Within DFT (r2SCAN), BNi₄Tm [No. 191] (remark: 4f levels left out) is found to have a calculated VBM–CBM gap of 0.00 eV.

Within hybrid DFT (HSE06), monoclinic C$_{14}$H$_8$N$_2$S$_2$ [P2$_1$/c] is found to have a calculated VBM–CBM gap of 2.87 eV.

rhombohedral CsNaPb$_2$I$_6$ [R3] was studied in r2SCAN+rVV10, where its calculated VBM–CBM gap equals 2.38 eV.

triclinic NiV$_3$O$_8$ [P1] was studied in hybrid DFT (HSE06), where its calculated VBM–CBM gap equals 2.05 eV.

tetragonal ZrCr$_2$Al$_5$ [I4/mmm] was studied in DFT (r2SCAN), where its calculated VBM–CBM gap equals 0.00 eV.

monoclinic Tl$_2$HfI$_4$Cl$_2$ [C2/m] was studied in hybrid DFT (HSE06), where its calculated VBM–CBM gap equals 2.92 eV.

Within hybrid DFT (HSE06), tetragonal SrCu$_6$Si$_2$ [P4/mmm] is found to have a calculated VBM–CBM gap of 0.00 eV.

Within hybrid DFT (HSE06), orthorhombic BaLa$_2$Se$_4$ [Pnma] is found to have a calculated VBM–CBM gap of 2.21 eV.

hexagonal HfAuZn [P6$_3$/mmc] was studied in DFT (r2SCAN), where its calculated VBM–CBM gap equals 0.00 eV.

triclinic CuPuH$_2$Cl$_8$ [P$\bar{1}$] was studied in r2SCAN+rVV10, where its calculated VBM–CBM gap equals 1.00 eV.

hexagonal CrRu$_3$ [P6$_3$/mmc] was studied in hybrid DFT (HSE06), where its calculated VBM–CBM gap equals 0.00 eV.

Within hybrid DFT (HSE06), monoclinic Y$_2$Al$_2$Ge$_3$ [C2/m] is found to have a calculated VBM–CBM gap of 0.00 eV.

Within hybrid DFT (HSE06), tetragonal ordered Zr$_{0.75}$Ti$_{0.25}$O$_2$ [I$\bar{4}$2m] is found to have a calculated VBM–CBM gap of 5.13 eV.

rhombohedral Rb$_2$AgSc$_3$F$_{12}$ [R$\bar{3}$m] was studied in hybrid DFT (HSE06), where its calculated VBM–CBM gap equals 5.53 eV.

monoclinic KAu(NO$_3$)$_4$ [P2$_1$/c] was studied in hybrid DFT (HSE06), where its calculated VBM–CBM gap equals 3.89 eV.

Cs2KBiF6 [Fm-3m] was studied in hybrid DFT (HSE06), where its calculated VBM–CBM gap equals 6.32 eV.

Within DFT (r2SCAN), trigonal Ni$_3$Zn$_2$Ga [P$\bar{3}$m1] is found to have a calculated VBM–CBM gap of 0.00 eV.

Within hybrid DFT (HSE06), trigonal AgVWO$_6$ [P$\bar{3}$1c] is found to have a calculated VBM–CBM gap of 1.51 eV.

Within hybrid DFT (HSE06), CdCl₆CsTi [No. 5] is found to have a calculated VBM–CBM gap of 2.86 eV.

monoclinic Li$_3$PaV$_2$S$_6$ [C2/m] was studied in DFT (r2SCAN), where its calculated VBM–CBM gap equals 1.25 eV.

Within hybrid DFT (HSE06), In2HfI2Cl4 [C2/m] is found to have a calculated VBM–CBM gap of 2.87 eV.

orthorhombic FeNiRh [Imm2] was studied in DFT (r2SCAN), where its calculated VBM–CBM gap equals 0.00 eV.

Within hybrid DFT (HSE06), Y4TeS2 [R-3m] is found to have a calculated VBM–CBM gap of 0.00 eV.

CaSn5Se6 [C2/m] was studied in hybrid DFT (HSE06), where its calculated VBM–CBM gap equals 0.39 eV.